{"formula": "otherwise clean InN(10-10)", "case": "reaction In(CH3)2* → InCH3* + CH3* (decomposition of an adsorbed fragment; the group's CH3 moves to a surface In atom that is three or more bonds from its site, and its In atom bonds to a surface N atom that is two bonds from its site) at two bonded surface atoms (In-H and N-In(CH3)2), 1.61 nm² cell", "xc": "r2SCAN+rVV10", "remark": "the surface rearranged as it relaxed", "length of the new C-In bond in the product [Å]": 2.18, "length of the new In-N bond in the product [Å]": 2.17}
{"formula": "InF3(01-12)", "case": "ligand transfer F* + Ga(CH3)3 → CH3* + GaF(CH3)2, which hands CH3 to a top In atom (originally bonded to 6 F), 1.17 nm² cell", "xc": "r2SCAN+rVV10", "length of the new C-In bond in the product [Å]": 2.14}